Simulation summary

Calculations on ordered Rb$_{0.5}$K$_{0.5}$AgSe (P4mm) with DFT-r2SCAN yield a lowest zone-centre optic mode frequency (negative when imaginary) of 36.49 cm^-1.

Calculations on NaSnAs (P3m1) with DFT-r2SCAN yield a mean phonon thermal conductivity κ$_{ph}$ at a temperature of 300 K of 2.547 W/m·K, a phonon thermal conductivity κ$_{ph}$ in the plane normal to c at 300 K of 3.248 W/m·K, a lattice thermal conductivity κ$_L$ along c at 300 K of 1.144 W/m·K and an average lattice thermal conductivity of the isotopically pure crystal at 300 K of 2.580 W/m·K.

With DFT-PBEsol, we obtain for SrCdBiF (P4/nmm) (-2% uniaxial strain along [110]) an average volume per atom of 23.7 Å³/atom.

Calculations on InGaPoSe2 (Cc) with PET-MAD-S 1.6+D3(BJ) (machine-learned potential) yield an average volume per atom of 31.1 Å³/atom.

Calculations on Sr$_2$AlAsO$_6$ (Fm$\bar{3}$m) with DFT (LDA) yield an E$_{form}$ of -2.86 eV atom⁻¹.

Calculations on ZnRh$_2$In (Fm$\bar{3}$m) with DFT-PBEsol yield an average volume per atom of 14.7 Å³/atom.

With HISS+SOC, we obtain for MoGeSi (Cmmm) an average volume per atom of 13.8 Å³/atom.

With evGW0@r²SCAN, we obtain for wurtzite zinc(II) selenide (P6$_3$mc) (-1% biaxial strain parallel to (11$\bar{2}$0)) a calculated bandgap energy of 2.87 eV. In the lab, unstrained ZnSe (wurtzite, P63mc) shows a band gap of 2.83 eV.

Calculations on SnSTe (C2/m) (-0.8% biaxial strain parallel to (100)) with DFT-HSE06 yield a calculated bandgap energy of 0.00 eV.

With SevenNet-l3i5 (machine-learned potential), we obtain for TlSbF4 (C2) (remark: doubtful: it relaxed to a cell whose proportions differ from the given one's by over 8%) an E$_{form}$ of -2.24 eV atom⁻¹.

With DFT (LDA), we obtain for V5Al (P4/mmm) a calculated bandgap energy of 0.00 eV.

Calculations on Ge$_5$C$_3$ (P$\bar{4}$m2) with HLE17 yield a density of states within about 0.2 eV of the Fermi energy of 0.239 states/eV per atom.

With DFT-r2SCAN, we obtain for ordered PbS$_{0.75}$Se$_{0.25}$ (P4/mmm) a volumetric mass density of 7.608 g/cm3, a nearest-neighbor distance averaged over all atoms of 2.984 Å, a cell parameter a of 4.264 Å, a lattice parameter c of 12.05 Å and an average Pb-site bond length (6 nearest neighbors) of 3.014 Å.

With MACE-MPA-0+D3(BJ) (machine-learned potential), we obtain for α-vanadia (Pmmn) (+1.5% biaxial strain parallel to (100)) an energy relative to the unstrained structure of 1.897 meV per atom and an average in-plane stress (σ$_{xx}$ + σ$_{yy}$)/2 (tensile > 0) of 1.466 GPa.

Calculations on GaAlBP3 (P3m1) with DFT-PBEsol yield a C$_{13}$ of 51.51 GPa, a C$_{33}$ of 241.7 GPa, a C$_{44}$ of 52.24 GPa, a VRH Poisson's ratio of 0.247, an empirically predicted hardness H$_V$ of 9.097 GPa and an isotropic aggregate V$_P$ of 7.477 km/s.

Calculations on HfTi2InB (P4/mmm) with PET-OMat-S (machine-learned potential) yield an incompressibility of 122 GPa.

Calculations on Cs$_4$RbCuO$_2$Te (P4/mmm) with HISS (remark: without LO-TO splitting) yield a highest-frequency Γ mode without LO–TO splitting of 622 cm^-1.

With DFT-HSE06, we obtain for Ca3PbO5 (P-43m) a calculated minimum vertical band gap of 1.957 eV and a hole effective mass (harmonic mean over directions) of 1.686 m_0.

With PET-OMat-S (machine-learned potential), we obtain for K$_3$MgCuBiO$_6$ (C2) (remark: without LO-TO splitting) a highest-frequency Γ mode without LO–TO splitting of 519 cm^-1.

Calculations on WGeSi (Cmmm) with DFT-r2SCAN yield a dimensionless electron–phonon coupling λ$_{el}$-ph of 0.102 and a conduction-electron mean free path at 300 K of 34.39 nm.

With DFT-HSE06, we obtain for sodium tetraselenoantimonate (Na$_3$SbSe$_4$) (I$\bar{4}$2m) a calculated bandgap energy of 2.51 eV.

With rev-vdW-DF2, we obtain for MoCu2 (I4/mmm) a calculated bandgap energy of 0.00 eV.

Calculations on ordered SrGaAlTe$_{0.5}$S$_{3.5}$ (Cm) (uniaxial strain ∥ [100]: -2.4%) with DFT-PBEsol yield a lowest zone-centre optic mode frequency (negative when imaginary) of 49.52 cm^-1, an average high-frequency dielectric constant of 5.613 and an orientationally averaged refractive index in the long-wavelength limit of 2.369.

Calculations on L12 Ni3Ge (Pm-3m) with DFT-r2SCAN yield a cell parameter a of 3.533 Å, a volumetric mass density of 9.368 g/cm3, a nearest-neighbor distance averaged over all atoms of 2.498 Å, a shortest center-to-vertex distance in the Ge coordination polyhedron of 2.498 Å and a longest Ge–X distance (X = first-shell neighbor) of 2.498 Å. In the lab, it shows a = 3.567 Å (Cu3Au type).